First-principles data

| compound | symmetry | case | method | result |
|---|---|---|---|---|
| TaV (010) | Cmmm | - | r2SCAN | surface formation energy 2.35 J m-2 |
| La3NiGa | C2/m | - | r2SCAN | total magnetic moment per atom 0.00 μ_B/atom |
| ordered Mg$_{1.875}$Zn$_{0.125}$TaN$_{3}$ (010) | P1 | - | r2SCAN | surface formation energy 1.30 J m-2 |
| MnRhAl2 | P4/mmm | (102) surface | RPA, on RPBE's structures | RPA adsorption energy of H -0.41 eV |